Relaxed structures from a DFT study of these cases:
- a Se vacancy with added H near the interface of amorphous Al2O3 on monolayer WSe2
- a Se vacancy near the interface of amorphous Al2O3 on monolayer WSe2

They can include metastable forms and reference structures, such as a clean host or a free molecule. Learned potentials proposed many of the starting structures, and made any amorphous part.

A periodic cell (Al64H9O100Se31W16, charge +1), relaxed in HSE06+D3(BJ):
220
Lattice="13.1978 0 0 0 11.4296 0 0 0 19.3007" pbc="T T T"
Se 9.654 10.364 1.425
Se 6.37 10.336 1.531
Se 1.402 1.785 1.613
Se 4.697 1.8 1.569
Se 8.039 1.792 1.558
Se 11.257 1.779 1.6
Se 3.042 4.642 1.599
Se 6.363 4.648 1.596
Se 9.636 4.666 1.626
Se 12.928 4.671 1.647
Se 1.386 7.501 1.614
Se 4.707 7.482 1.572
Se 8.006 7.525 1.561
Se 11.3 7.55 1.6
Se 3.039 10.355 1.577
Se 12.914 10.35 1.579
W 9.636 0.709 3.178
W 3.062 0.833 3.234
W 6.375 0.825 3.184
W 12.919 0.826 3.236
W 4.706 3.696 3.243
W 3.065 6.544 3.245
W 6.366 6.567 3.238
W 9.646 6.594 3.244
W 1.383 9.419 3.24
W 4.717 9.394 3.205
W 8.099 9.47 3.15
W 11.183 9.483 3.192
W 1.398 3.696 3.27
W 8.006 3.683 3.254
W 11.268 3.687 3.266
W 12.922 6.58 3.277
Se 6.428 10.365 4.809
Se 8.028 1.696 4.858
Se 11.227 1.707 4.871
Se 1.392 1.769 4.888
Se 4.734 1.771 4.87
Se 3.06 4.641 4.913
Se 12.924 4.645 4.921
Se 6.359 4.652 4.899
Se 9.632 4.663 4.907
Se 1.409 7.513 4.876
Se 4.722 7.509 4.881
Se 8.032 7.607 4.866
Se 11.236 7.609 4.897
Se 3.074 10.353 4.865
Se 12.857 10.369 4.874
H 9.939 10.335 6.73
H 1.512 7.989 7.04
H 2.045 11.332 6.976
H 9.771 6.742 7.492
O 9.688 10.471 7.646
O 12.751 1.25 7.728
H 7.579 9.153 7.745
O 1.73 11.014 7.824
O 7.073 9.97 7.857
O 1.782 3.044 7.973
O 9.673 5.923 7.975
O 1.429 8.119 8.002
O 4.379 8.034 8.121
O 9.445 1.575 8.198
O 7.056 6.603 8.166
O 7.29 3.899 8.274
Al 8.265 11.419 8.349
O 6.972 1.141 8.425
Al 11.151 1.746 8.382
O 4.574 2.469 8.406
O 12.269 6.394 8.393
O 12.267 9.552 8.364
Al 0.223 2.762 8.516
O 11.781 3.476 8.476
Al 5.45 9.457 8.531
Al 0.015 11.113 8.535
O 4.577 5.254 8.567
O 4.474 10.895 8.618
Al 5.612 3.859 8.729
Al 12.963 7.903 8.732
Al 8.143 5.439 8.824
Al 11.078 5.199 8.908
Al 5.552 6.834 8.905
Al 5.342 0.976 9.008
Al 8.374 2.721 9.024
Al 2.865 7.893 9.02
Al 2.943 2.613 9.128
Al 10.717 10.151 9.11
Al 2.661 10.864 9.378
O 9.521 4.128 9.515
O 11.573 0.301 9.577
O 6.098 8.511 9.816
O 2.489 6.424 9.872
O 10.12 8.752 9.918
O 2.948 1.056 10.026
O 0.916 10.662 10.005
O 8.833 10.971 10.021
Al 3.78 5.22 10.218
O 3.083 9.242 10.185
O 0.275 2.303 10.265
O 2.771 3.749 10.504
O 5.621 3.844 10.529
O 0.243 7.941 10.477
O 5.364 1.133 10.747
O 8.035 2.211 10.653
O 7.846 5.509 10.659
O 10.862 5.971 10.667
O 5.142 6.399 10.663
Al 1.191 6.514 11.142
Al 8.859 9.446 11.139
Al 12.272 1.275 11.208
Al 9.452 4.892 11.248
O 0.296 4.959 11.274
Al 11 7.769 11.294
Al 0.223 9.765 11.382
Al 8.871 0.784 11.454
Al 6.434 2.32 11.536
Al 6.015 8.179 11.499
Al 1.2 3.325 11.564
Al 6.264 5.231 11.587
Al 3.779 1.148 11.675
O 10.539 1.44 11.669
O 11.722 9.399 11.775
O 9.373 7.946 11.986
Al 3.246 9.212 11.981
O 7.194 9.446 11.957
O 10.684 3.959 12.168
Al 11.962 5.206 12.197
O 12.936 11.376 12.248
O 3.841 10.891 12.392
O 7.345 0.906 12.542
O 2.125 1.562 12.544
O 2.249 6.698 12.477
O 1.56 9.371 12.525
O 9.347 10.611 12.468
O 6.696 6.876 12.613
O 4.632 8.319 12.6
O 12.822 2.371 12.671
O 6.872 3.775 12.651
O 11.939 6.966 12.658
O 4.56 2.403 12.806
O 4.789 5.271 13.014
O 2.048 3.988 13.101
O 8.981 5.596 13.111
Al 8.358 7.241 13.144
Al 11.081 10.508 13.113
Al 10.847 2.425 13.249
Al 0.595 1.037 13.502
Al 7.604 10.18 13.575
Al 2.873 5.63 13.72
O 8.993 2.698 13.779
O 12.47 4.787 13.845
Al 5.254 6.972 13.777
Al 3.006 2.491 13.902
Al 5.462 3.719 13.909
Al 8.209 4.263 13.904
O 11.072 0.593 14.061
Al 7.768 1.501 14.13
Al 4.196 10.907 14.121
Al 12.062 7.578 14.293
O 8.132 8.551 14.31
Al 1.434 9.486 14.271
Al 0.738 4.075 14.411
O 11.226 9.195 14.393
O 5.836 10.489 14.576
O 0.759 11.065 14.701
O 3.824 6.717 14.802
O 3.135 9.621 14.813
O 8.192 11.373 14.776
O 3.581 0.981 14.854
O 6.404 2.311 14.912
O 1.203 2.381 14.866
O 6.81 4.812 14.851
O 0.468 8.165 14.932
O 11.243 2.83 14.999
O 3.931 3.724 14.951
O 1.667 5.437 15.057
Al 11.468 4.574 15.336
O 6.103 7.465 15.413
O 11.357 6.457 15.478
Al 10.904 1.16 15.748
O 9.662 4.693 15.906
Al 7.817 8.156 16.054
Al 10.828 9.456 16.133
O 13.074 4.127 16.252
Al 4.664 6.95 16.313
O 9.224 1.71 16.409
Al 6.034 10.673 16.358
O 12.515 1.033 16.545
Al 6.883 5.215 16.547
O 9.659 8.222 16.501
O 10.19 10.989 16.542
Al 0.467 11.089 16.529
Al 8.499 11.421 16.527
Al 3.477 1.044 16.625
Al 3.296 9.481 16.629
Al 6.346 2.28 16.683
Al 0.543 2.366 16.668
Al 3.89 4.006 16.71
Al 1.159 5.341 16.731
Al 9.902 6.454 16.664
Al 0.455 8.327 16.758
O 7.435 9.733 16.789
O 8.02 6.501 16.854
O 12.422 9.587 16.886
O 4.337 10.907 16.92
Al 9.224 3.336 16.999
O 5.112 5.322 16.975
O 1.614 9.689 16.982
O 6.859 0.666 17.061
O 1.777 1.02 17.075
O 4.597 2.39 17.143
O 7.414 3.619 17.241
O 4.01 8.125 17.322
O 2.306 4.163 17.361
O 0.638 6.797 17.471
O 10.482 3.403 18.205
O 10.721 6.026 18.162
H 11.629 6.339 18.209
H 12.049 2.893 18.347
O 13.04 2.7 18.409
H 10.657 4.36 18.372
H 0.227 3.418 18.926

A periodic cell (Al64H9O100Se31W16, net moment 1 μB), relaxed in HSE06+D3(BJ):
220
Lattice="13.1978 0 0 0 11.4296 0 0 0 19.3007" pbc="T T T"
Se 1.032 0.944 1.548
Se 10.897 0.934 1.515
Se 12.536 9.477 1.529
Se 4.292 0.944 1.579
Se 7.595 0.948 1.563
Se 2.615 3.791 1.598
Se 5.926 3.802 1.594
Se 9.231 3.817 1.621
Se 0.959 6.628 1.618
Se 4.281 6.63 1.575
Se 7.605 6.65 1.597
Se 10.877 6.664 1.644
Se 2.625 9.502 1.566
Se 5.939 9.515 1.565
Se 9.235 9.555 1.578
Se 12.476 3.812 1.664
W 12.558 11.401 3.124
W 9.264 0.089 3.205
W 4.272 2.842 3.245
W 7.584 2.841 3.244
W 10.797 2.753 3.241
W 2.637 5.688 3.249
W 5.938 5.709 3.245
W 4.281 8.547 3.206
W 0.972 8.565 3.229
W 7.589 8.577 3.223
W 10.884 8.6 3.24
W 2.641 11.411 3.222
W 5.946 11.426 3.227
W 0.965 2.824 3.253
W 9.231 5.701 3.287
W 12.505 5.703 3.3
H 10.427 1.18 4.247
Se 9.244 9.596 4.847
Se 0.933 0.907 4.856
Se 4.285 0.931 4.886
Se 7.608 0.951 4.894
Se 9.218 3.748 4.93
Se 12.467 3.714 4.901
Se 2.616 3.781 4.908
Se 5.925 3.799 4.895
Se 0.989 6.662 4.891
Se 4.288 6.657 4.883
Se 7.575 6.685 4.905
Se 10.868 6.702 4.931
Se 2.645 9.5 4.864
Se 5.918 9.513 4.854
Se 12.514 9.588 4.867
H 1.316 7.396 7.046
H 1.638 11.093 7.082
H 9.454 6.224 7.439
O 12.233 0.584 7.687
H 7.361 8.484 7.794
O 6.887 9.327 7.837
O 9.631 10.279 7.812
O 1.401 10.52 7.817
O 1.312 2.224 7.927
O 9.369 5.419 7.946
O 1.242 7.577 7.997
O 4.135 7.482 8.123
Al 10.548 0.395 8.159
O 9.027 1.14 8.242
O 6.78 6.108 8.152
O 6.537 0.436 8.314
O 6.984 3.376 8.334
O 4.202 1.917 8.402
O 11.574 3.234 8.369
O 11.939 6.006 8.362
O 12.055 8.959 8.355
Al 7.948 10.869 8.396
Al 12.883 2.168 8.458
O 4.307 4.709 8.535
Al 5.229 8.91 8.51
O 4.146 10.285 8.608
Al 12.927 10.552 8.579
Al 5.29 3.276 8.713
Al 12.789 7.38 8.743
Al 10.832 4.737 8.844
Al 7.854 4.946 8.826
Al 5.276 6.281 8.902
Al 4.973 0.397 8.983
Al 2.526 1.996 9.076
Al 8.171 2.329 9.124
Al 2.644 7.305 9.051
Al 10.496 9.424 9.074
Al 2.367 10.266 9.36
O 9.224 3.697 9.552
O 11.284 11.008 9.678
O 5.832 7.986 9.839
O 2.23 5.826 9.88
O 9.682 8.19 9.904
O 2.624 0.461 10.013
O 0.643 10.069 10.021
O 8.277 10.461 10.127
O 13.065 1.715 10.231
Al 3.519 4.586 10.197
O 2.798 8.658 10.207
O 2.386 3.165 10.428
O 5.193 3.352 10.533
O 0.039 7.402 10.486
O 5.013 0.599 10.727
O 7.647 1.713 10.654
O 7.504 5 10.67
O 10.552 5.486 10.669
O 4.828 5.882 10.653
Al 0.924 5.948 11.134
Al 8.447 8.938 11.138
Al 11.878 0.7 11.166
Al 9.139 4.422 11.253
O 13.17 4.428 11.268
Al 10.606 7.229 11.303
Al 13.1 9.187 11.378
Al 8.47 0.259 11.459
Al 6.054 1.777 11.549
Al 0.819 2.769 11.497
Al 5.661 7.627 11.509
Al 5.929 4.714 11.586
Al 3.434 0.579 11.657
O 10.155 0.902 11.658
O 11.379 8.829 11.717
O 8.995 7.43 11.994
Al 2.91 8.652 11.996
O 6.815 8.891 12.026
O 10.347 3.45 12.167
Al 11.636 4.692 12.178
O 12.556 10.805 12.245
O 3.523 10.332 12.397
O 1.787 0.976 12.537
O 1.925 6.169 12.5
O 1.231 8.839 12.543
O 8.99 10.063 12.496
O 6.971 0.4 12.557
O 12.47 1.814 12.646
O 6.51 3.252 12.639
O 6.345 6.325 12.641
O 4.288 7.761 12.628
O 11.582 6.442 12.665
O 4.223 1.854 12.79
O 4.428 4.732 13.019
O 1.708 3.422 13.058
O 8.642 5.076 13.116
Al 10.747 9.972 13.075
Al 10.503 1.896 13.22
Al 8.002 6.714 13.159
Al 0.24 0.477 13.47
Al 7.277 9.623 13.605
Al 2.55 5.071 13.713
O 8.643 2.172 13.772
O 12.136 4.253 13.829
Al 4.907 6.43 13.798
Al 2.657 1.933 13.877
Al 5.111 3.18 13.904
Al 7.856 3.733 13.877
O 10.727 0.053 14.043
Al 7.425 0.972 14.139
Al 3.866 10.358 14.125
Al 11.727 7.043 14.291
O 7.802 8.004 14.347
Al 1.103 8.945 14.28
Al 0.403 3.52 14.366
O 10.896 8.663 14.375
O 5.496 9.938 14.608
O 0.419 10.521 14.694
O 3.251 0.436 14.85
O 0.86 1.833 14.843
O 6.468 4.279 14.844
O 3.484 6.158 14.829
O 2.801 9.081 14.83
O 7.84 10.842 14.785
O 6.058 1.782 14.917
O 3.58 3.174 14.938
O 0.134 7.623 14.933
O 10.899 2.293 14.977
O 1.33 4.871 15.031
Al 11.136 4.034 15.319
O 5.763 6.921 15.438
O 11.028 5.92 15.478
Al 10.561 0.621 15.722
O 9.333 4.16 15.899
Al 7.483 7.615 16.081
Al 10.489 8.921 16.115
O 12.732 3.578 16.239
Al 4.323 6.408 16.334
O 8.88 1.172 16.389
Al 5.692 10.134 16.381
O 12.17 0.487 16.52
Al 6.548 4.678 16.54
O 9.332 7.682 16.513
Al 0.124 10.547 16.516
O 9.849 10.451 16.532
Al 8.16 10.887 16.531
Al 3.138 0.505 16.617
Al 0.198 1.818 16.635
Al 2.958 8.944 16.644
Al 6.008 1.746 16.686
Al 3.55 3.466 16.697
Al 0.817 4.791 16.705
Al 9.573 5.91 16.658
Al 0.115 7.784 16.755
O 7.1 9.197 16.81
O 7.69 5.958 16.86
O 12.081 9.046 16.874
O 3.994 10.372 16.941
Al 8.895 2.797 16.979
O 4.778 4.773 16.978
O 1.271 9.148 16.985
O 6.521 0.133 17.071
O 1.435 0.479 17.054
O 4.257 1.853 17.14
O 7.084 3.083 17.233
O 3.675 7.59 17.339
O 1.972 3.633 17.351
O 0.308 6.249 17.451
O 10.168 2.836 18.173
O 10.376 5.456 18.154
H 11.274 5.786 18.235
H 11.728 2.318 18.329
H 10.343 3.792 18.348
O 12.718 2.121 18.382
H 13.107 2.821 18.921

A periodic cell (Al64H9O100Se31W16, charge -1), relaxed in HSE06+D3(BJ):
220
Lattice="13.1978 0 0 0 11.4296 0 0 0 19.3007" pbc="T T T"
Se 10.964 0.725 1.514
Se 4.361 0.744 1.609
Se 1.111 0.757 1.575
Se 7.635 0.751 1.567
Se 2.688 3.603 1.623
Se 5.992 3.608 1.617
Se 4.354 6.431 1.612
Se 7.692 6.434 1.635
Se 2.695 9.298 1.598
Se 6.014 9.306 1.597
Se 12.608 9.297 1.595
Se 9.313 9.354 1.617
Se 9.312 3.609 1.672
Se 1.03 6.428 1.661
Se 10.963 6.462 1.722
Se 12.525 3.581 1.755
W 4.353 8.349 3.238
W 7.661 8.362 3.249
W 12.645 11.265 3.181
W 9.299 11.381 3.2
W 10.793 2.465 3.3
W 1.078 2.606 3.288
W 7.634 2.638 3.27
W 4.343 2.651 3.271
W 2.709 5.493 3.288
W 6.014 5.506 3.278
W 9.306 5.484 3.339
W 1.052 8.368 3.272
W 10.967 8.411 3.287
W 2.713 11.209 3.251
W 6.02 11.225 3.251
W 12.595 5.503 3.352
H 11.474 0.662 4.244
Se 1.044 0.719 4.905
Se 4.365 0.732 4.908
Se 7.686 0.764 4.933
Se 12.521 3.475 4.917
Se 2.7 3.586 4.945
Se 5.989 3.598 4.925
Se 1.072 6.464 4.945
Se 4.366 6.459 4.916
Se 7.652 6.478 4.942
Se 2.724 9.305 4.902
Se 5.994 9.308 4.875
Se 9.306 9.44 4.854
Se 12.599 9.413 4.9
Se 9.266 3.505 4.992
Se 10.946 6.503 4.972
H 1.287 7.373 7.033
H 1.625 11.05 7.017
H 9.429 6.242 7.381
O 12.228 0.639 7.674
H 7.356 8.598 7.737
O 6.871 9.429 7.84
O 9.615 10.352 7.797
O 1.391 10.556 7.811
O 1.291 2.305 7.922
O 9.348 5.472 7.942
O 1.213 7.615 7.974
Al 10.538 0.466 8.134
O 6.758 6.17 8.149
O 4.112 7.548 8.107
O 9.016 1.206 8.248
O 6.535 0.542 8.339
O 6.958 3.443 8.331
O 4.178 1.981 8.394
Al 12.864 2.227 8.44
O 11.537 3.274 8.379
O 11.926 6.047 8.377
O 12.033 9.015 8.354
Al 7.939 10.957 8.381
O 4.28 4.775 8.523
Al 5.213 8.975 8.487
O 4.138 10.354 8.603
Al 12.914 10.604 8.56
Al 5.264 3.342 8.693
Al 12.764 7.434 8.73
Al 10.805 4.785 8.838
Al 7.831 5.007 8.816
Al 5.25 6.346 8.884
Al 4.958 0.468 8.976
Al 2.618 7.367 9.027
Al 2.504 2.06 9.064
Al 8.135 2.385 9.116
Al 10.474 9.495 9.058
Al 2.353 10.329 9.346
O 9.193 3.755 9.548
O 11.267 11.074 9.664
O 5.808 8.053 9.82
O 2.211 5.891 9.87
O 9.666 8.261 9.896
O 2.604 0.524 10.002
O 0.624 10.137 10.012
O 8.262 10.531 10.116
O 13.048 1.778 10.22
Al 3.499 4.648 10.186
O 2.774 8.719 10.187
O 2.364 3.229 10.419
O 5.164 3.42 10.518
O 0.017 7.468 10.476
O 4.808 5.949 10.639
O 4.993 0.662 10.721
O 7.63 1.782 10.66
O 7.481 5.064 10.663
O 10.523 5.547 10.665
Al 11.86 0.759 11.149
Al 0.9 6.012 11.117
Al 8.425 9.004 11.12
Al 9.113 4.479 11.243
O 13.143 4.494 11.256
Al 10.581 7.293 11.293
Al 13.078 9.253 11.366
Al 8.453 0.323 11.451
Al 6.035 1.835 11.547
Al 0.793 2.837 11.48
Al 5.636 7.685 11.487
Al 3.412 0.642 11.645
O 10.139 0.963 11.649
Al 5.905 4.775 11.572
O 11.36 8.889 11.719
O 8.966 7.492 11.976
Al 2.886 8.717 11.975
O 6.79 8.952 12.007
O 10.326 3.512 12.156
Al 11.61 4.758 12.169
O 12.538 10.869 12.232
O 3.504 10.392 12.38
O 1.77 1.027 12.529
O 1.895 6.225 12.488
O 1.211 8.9 12.53
O 8.969 10.122 12.483
O 6.955 0.454 12.555
O 12.453 1.878 12.637
O 6.486 3.315 12.626
O 6.317 6.387 12.626
O 4.261 7.823 12.604
O 11.55 6.505 12.66
O 4.203 1.914 12.778
O 1.682 3.478 13.04
O 4.401 4.793 13.001
O 8.615 5.137 13.108
Al 7.974 6.775 13.141
Al 10.722 10.029 13.072
Al 10.484 1.959 13.206
Al 0.221 0.537 13.46
Al 7.252 9.687 13.584
O 8.621 2.234 13.745
Al 2.52 5.125 13.697
O 12.113 4.318 13.819
Al 4.872 6.495 13.776
Al 2.632 1.989 13.866
Al 5.089 3.239 13.889
Al 7.834 3.793 13.871
O 10.706 0.111 14.034
Al 7.418 1.028 14.139
Al 3.845 10.415 14.109
Al 11.696 7.103 14.288
O 7.781 8.066 14.327
Al 1.081 9.002 14.269
Al 0.374 3.57 14.353
O 10.863 8.722 14.374
O 5.476 9.999 14.588
O 0.399 10.579 14.678
O 3.236 0.493 14.836
O 0.849 1.89 14.831
O 6.436 4.333 14.829
O 3.45 6.218 14.807
O 2.782 9.137 14.813
O 7.824 10.889 14.771
O 6.043 1.837 14.903
O 3.561 3.229 14.92
O 0.104 7.683 14.918
O 10.875 2.355 14.957
O 1.31 4.913 15.019
Al 11.114 4.093 15.314
O 5.721 6.998 15.402
O 10.994 5.977 15.473
Al 10.55 0.688 15.712
O 9.302 4.21 15.878
Al 7.449 7.677 16.054
Al 10.467 8.979 16.12
O 12.702 3.635 16.225
O 8.84 1.233 16.338
Al 4.293 6.468 16.309
Al 5.673 10.189 16.363
O 12.166 0.561 16.498
Al 6.512 4.726 16.526
O 9.305 7.739 16.514
O 9.834 10.518 16.531
Al 0.11 10.614 16.502
Al 8.141 10.942 16.516
Al 3.124 0.557 16.605
Al 0.215 1.894 16.648
Al 9.524 5.961 16.637
Al 2.939 9.001 16.631
Al 5.99 1.798 16.673
Al 3.52 3.508 16.678
Al 0.794 4.834 16.695
Al 0.104 7.84 16.747
O 7.638 6.022 16.803
O 7.078 9.254 16.79
O 12.064 9.101 16.865
O 3.979 10.427 16.921
O 1.427 0.526 17.038
Al 8.871 2.848 16.963
O 4.739 4.828 16.954
O 1.254 9.213 16.959
O 6.502 0.186 17.054
O 4.241 1.906 17.122
O 7.06 3.139 17.219
O 1.919 3.611 17.299
O 3.668 7.654 17.321
O 0.397 6.322 17.426
O 10.163 2.819 18.128
O 10.202 5.414 18.138
H 11.732 2.308 18.329
O 12.724 2.147 18.38
H 10.318 3.764 18.36
H 10.585 6.015 18.777
H 13.072 2.805 19

A periodic cell (Al64H9O100Se31W16, charge -1, net moment 2 μB), relaxed in HSE06+D3(BJ):
220
Lattice="13.1978 0 0 0 11.4296 0 0 0 19.3007" pbc="T T T"
Se 10.92 0.719 1.518
Se 1.04 0.719 1.621
Se 4.326 0.715 1.629
Se 7.625 0.724 1.608
Se 2.673 3.568 1.647
Se 4.327 6.399 1.625
Se 7.646 6.402 1.642
Se 2.66 9.28 1.621
Se 5.976 9.279 1.61
Se 9.278 9.273 1.593
Se 12.574 9.281 1.608
Se 5.981 3.56 1.652
Se 9.264 3.578 1.668
Se 12.563 3.609 1.705
Se 1.011 6.418 1.676
Se 10.936 6.428 1.714
W 9.319 11.203 3.209
W 12.53 11.216 3.212
W 10.909 2.549 3.258
W 1.027 2.614 3.304
W 4.321 2.614 3.297
W 7.636 2.604 3.304
W 2.687 5.466 3.303
W 5.982 5.471 3.295
W 9.277 5.459 3.33
W 4.32 8.315 3.255
W 7.634 8.33 3.261
W 1.014 8.35 3.29
W 10.922 8.364 3.287
W 2.676 11.184 3.274
W 5.985 11.188 3.267
W 12.57 5.476 3.356
H 10.904 0.715 4.116
Se 0.969 0.695 4.904
Se 4.333 0.698 4.934
Se 7.69 0.68 4.918
Se 5.977 3.561 4.948
Se 4.338 6.428 4.936
Se 7.625 6.443 4.947
Se 2.689 9.279 4.92
Se 5.962 9.274 4.889
Se 9.283 9.335 4.903
Se 12.54 9.368 4.925
Se 9.304 3.497 4.968
Se 12.535 3.494 4.961
Se 2.674 3.559 4.961
Se 1.041 6.441 4.952
Se 10.913 6.464 4.971
H 1.291 7.376 7.033
H 1.627 11.065 7.017
H 9.439 6.252 7.383
O 12.237 0.649 7.677
H 7.367 8.613 7.731
O 6.88 9.442 7.837
O 9.627 10.364 7.793
O 1.397 10.566 7.809
O 1.3 2.315 7.922
O 9.356 5.482 7.944
O 1.221 7.623 7.972
Al 10.548 0.477 8.136
O 6.767 6.179 8.148
O 4.121 7.557 8.104
O 9.026 1.217 8.244
O 6.545 0.556 8.339
O 6.968 3.454 8.329
O 4.188 1.991 8.391
Al 12.874 2.236 8.443
O 11.547 3.282 8.38
O 11.934 6.054 8.374
O 12.042 9.024 8.357
Al 7.949 10.97 8.374
O 4.289 4.785 8.521
Al 5.223 8.984 8.482
O 4.148 10.364 8.6
Al 12.922 10.613 8.562
Al 5.274 3.352 8.691
Al 12.773 7.441 8.729
Al 10.813 4.793 8.837
Al 7.84 5.016 8.816
Al 5.259 6.355 8.882
Al 4.968 0.478 8.974
Al 2.627 7.375 9.025
Al 2.514 2.07 9.062
Al 8.143 2.394 9.113
Al 10.482 9.505 9.057
Al 2.363 10.339 9.342
O 9.202 3.763 9.546
O 11.276 11.082 9.665
O 5.817 8.062 9.816
O 2.222 5.9 9.868
O 9.674 8.268 9.892
O 2.615 0.533 9.998
O 0.635 10.146 10.012
O 8.274 10.54 10.11
O 13.059 1.785 10.221
Al 3.51 4.658 10.185
O 2.783 8.728 10.183
O 2.375 3.237 10.418
O 5.175 3.429 10.516
O 0.027 7.475 10.474
O 4.819 5.958 10.637
O 5.003 0.672 10.719
O 7.64 1.791 10.658
O 7.491 5.073 10.662
O 10.533 5.554 10.662
Al 11.869 0.767 11.149
Al 0.91 6.019 11.116
Al 8.434 9.012 11.115
Al 9.122 4.487 11.242
O 13.153 4.501 11.254
Al 10.59 7.3 11.289
Al 8.463 0.331 11.447
Al 13.087 9.259 11.363
Al 6.045 1.844 11.545
Al 0.804 2.844 11.479
Al 5.646 7.693 11.483
Al 3.422 0.651 11.642
O 10.148 0.971 11.646
Al 5.916 4.784 11.571
O 11.369 8.897 11.714
O 8.975 7.5 11.972
Al 2.896 8.728 11.971
O 6.799 8.961 12.002
O 10.335 3.52 12.155
Al 11.62 4.765 12.167
O 12.547 10.875 12.23
O 3.513 10.401 12.377
O 1.78 1.036 12.525
O 1.905 6.231 12.487
O 1.221 8.906 12.526
O 8.977 10.13 12.478
O 6.964 0.462 12.552
O 12.461 1.884 12.636
O 6.497 3.323 12.625
O 6.326 6.396 12.624
O 4.27 7.832 12.601
O 11.56 6.512 12.656
O 4.213 1.923 12.776
O 1.692 3.485 13.039
O 4.411 4.801 12.999
O 8.625 5.146 13.106
Al 7.984 6.784 13.138
Al 10.731 10.036 13.067
Al 10.493 1.965 13.204
Al 0.232 0.544 13.457
Al 7.261 9.696 13.579
O 8.632 2.241 13.744
Al 2.531 5.132 13.696
O 12.123 4.324 13.817
Al 4.882 6.505 13.773
Al 2.643 1.998 13.863
Al 5.101 3.248 13.888
Al 7.848 3.802 13.874
O 10.711 0.117 14.03
Al 7.428 1.036 14.136
Al 3.854 10.423 14.106
Al 11.706 7.11 14.284
O 7.79 8.075 14.322
Al 1.091 9.007 14.265
Al 0.385 3.578 14.352
O 10.873 8.729 14.37
O 5.485 10.007 14.584
O 0.409 10.585 14.673
O 3.245 0.502 14.832
O 0.857 1.896 14.826
O 6.446 4.341 14.828
O 3.461 6.226 14.806
O 2.792 9.144 14.809
O 7.833 10.897 14.768
O 6.053 1.846 14.902
O 3.571 3.238 14.918
O 0.114 7.689 14.914
O 10.886 2.361 14.956
O 1.321 4.921 15.017
Al 11.124 4.099 15.311
O 5.731 7.01 15.398
O 11.002 5.983 15.467
Al 10.556 0.692 15.708
O 9.306 4.216 15.868
Al 7.457 7.686 16.049
Al 10.476 8.986 16.114
O 12.716 3.64 16.222
O 8.849 1.239 16.336
Al 4.305 6.477 16.307
Al 5.681 10.196 16.36
O 12.171 0.559 16.489
Al 6.525 4.732 16.525
O 9.314 7.746 16.509
O 9.841 10.523 16.527
Al 0.118 10.616 16.497
Al 8.148 10.948 16.514
Al 3.133 0.566 16.601
Al 0.215 1.891 16.634
Al 9.531 5.968 16.628
Al 2.948 9.009 16.627
Al 6 1.806 16.672
Al 3.533 3.518 16.677
Al 0.807 4.842 16.694
Al 0.113 7.845 16.744
O 7.647 6.031 16.798
O 7.087 9.262 16.788
O 12.073 9.106 16.861
O 3.987 10.435 16.918
O 1.434 0.532 17.031
Al 8.884 2.854 16.96
O 4.753 4.837 16.953
O 1.263 9.217 16.956
O 6.51 0.193 17.051
O 4.251 1.914 17.12
O 7.072 3.146 17.218
O 1.938 3.633 17.307
O 3.68 7.663 17.319
O 0.402 6.328 17.424
O 10.187 2.828 18.113
O 10.212 5.417 18.126
H 11.742 2.318 18.32
H 10.335 3.774 18.349
O 12.734 2.141 18.369
H 10.582 6.018 18.772
H 13.102 2.804 18.969
